Calculated properties

compound, space group, system, functional, remark, substitution energy [eV]
Ta8Pt, Fmmm, "W substituting for Ta (next to 8 Ta), 1 in 32", PBEsol, -, -0.16
L12 TaRh3, -, "substitutional Pb impurity at the Rh site, site fraction 1/24", PET-OMat-S (machine-learned potential), -, 2.08
ordered Si0.5Ge0.25Sn0.25, I212121, "substitutional Pb impurity at the Si site (next to 2 Ge and 2 Si), site fraction 1/16", MS1, doubtful: it includes the strain energy of another functional's geometry, 0.71
La4SbP2Se, P2/m, "As substituting for P (site 1 of 2), 1 in 8", PBEsol, -, 0.05
IrAsTe, P213, "substitutional Sb impurity at the As site, site fraction 1/8", r2SCAN, -, 0.37
intermetallic V6RhPt, Pm-3, "substitutional Fe impurity at the Rh site, site fraction 1/4", LDA, doubtful: it includes the strain energy of another functional's geometry, 0.34
intermetallic Pt2CuAl, P4/mmm, "substitutional In impurity at the Pt site, site fraction 1/16", r2SCAN+SOC, doubtful: it includes the strain energy of another functional's geometry, 1.66
TiNbCo4Al2, P-4m2, "Ag substituting for Ti, 1 in 4", PBEsol, doubtful, 1.26
Sb6Se4Te5, C2/m, "substitutional Br impurity at the Se site (3-fold site), site fraction 1/12", rVV10, -, -0.51
strontium nickel zinc phosphide (Sr2NiZn2P3), P63/mmc, "substitutional Ba impurity at the Sr site, site fraction 1/12", r2SCAN+rVV10, -, 0.32
niobium telluride (Nb3Te), Pm-3n, "substitutional Ga impurity at the Nb site, site fraction 1/24", r2SCAN, doubtful, 1.51
In2Ga3P2Sb3, Cm, "substitutional Cd impurity at the In site (next to 2 P and 2 Sb), site fraction 1/6", MS0, doubtful: it includes the strain energy of another functional's geometry, 0.32
zirconium selenide (ZrSe2), P4/nmm, "substitutional As impurity at the Se site (8-fold site), site fraction 1/16", PBEsol, doubtful: it relaxed to a cell whose proportions differ from the given one's by over 8%, 0.61
Hg2GeSe4, I-4, "substitutional Ga impurity at the Hg site (site 2 of 2), site fraction 1/10", HSE06, "doubtful: the k-mesh, or the interpolation on it, may be too coarse", 0.08
Cu3Au-type MnPt3, -, "substitutional Li impurity at the Pt site, site fraction 1/24", MACE-MPA-0 (machine-learned potential), -, -0.25
intermetallic La6SnBi, P4/mmm, "substitutional Ga impurity at the Sn site, site fraction 1/4", MACE-MPA-0 (machine-learned potential), -, 0.97
BaTiAs2O8, P-3, "substitutional Cl impurity at the O site (4-fold site), site fraction 1/24", HSE06, doubtful: it includes the strain energy of another functional's geometry, 2.26
intermetallic HfRh6Sn, P4/mmm, "substitutional Bi impurity at the Sn site, site fraction 1/4", BEEF-vdW, doubtful: it includes the strain energy of another functional's geometry, 0.90
L12 ZrRh3, -, "substitutional Hf impurity at the Zr site, site fraction 1/8", HSE06, -, -0.16
GaAl5P5As, Pm, "substitutional Te impurity at the P site (site 1 of 5), site fraction 1/10", PBEsol, -, 1.36
zircon-type BiVO4, -, "substitutional Er impurity at the Bi site, site fraction 1/6", PBEsol, -, -5.35
rubidium chromium chloride (RbCrCl3), C2/c, "substitutional Bi impurity at the Cr site (site 2 of 2), site fraction 1/8", r2SCAN+rVV10, not the ground state; doubtful: it includes the strain energy of another functional's geometry, 2.23
In3Al3As4Sb2, P2, "substitutional Mg impurity at the In site (next to 2 As and 2 Sb), site fraction 1/6", PBEsol, doubtful, -0.02
intermetallic Ti4NbGa3, I4/mmm, "substitutional Ge impurity at the Ga site (14-fold site), site fraction 1/12", r2SCAN, -, 0.11
fluorite-type PtSn2, -, "substitutional Lu impurity at the Pt site, site fraction 1/8", vdW-DF-cx, doubtful: it includes the strain energy of another functional's geometry, 1.56
Ga3Al5As6Sb2, Cm, "Sn substituting for Sb (next to 3 Al and 1 Ga), 1 in 6", PBEsol, -, 0.90
intermetallic SrHfCu4Al2, P-6m2, "substitutional Au impurity at the Cu site (7-fold site), site fraction 1/16", r2SCAN, -, -0.83
SnPt3Se8, P-3m1, "Nb substituting for Pt (site 1 of 2), 1 in 9", PET-MAD-S 1.6 (machine-learned potential), doubtful: it includes the strain energy of another functional's geometry, -0.57
silver indium gallium selenide (Ag3In2GaSe6), C2, "substitutional Pb impurity at the In site (site 1 of 3), site fraction 1/4", PET-OMat-S (machine-learned potential), -, 0.95
intermetallic Mg4Y5Ag, P4/mmm, "substitutional Hf impurity at the Y site (site 3 of 3), site fraction 1/20", optB88-vdW, doubtful: it includes the strain energy of another functional's geometry, 1.10
zinc blende GaAs, F-43m, "substitutional Cu impurity at the Ga site, site fraction 1/16", r2SCAN+D3(BJ)-ATM, -, 2.00
β-In2S3, -, "substitutional Hg impurity at the In site (site 2 of 3), site fraction 1/16", r2SCAN, -, 2.38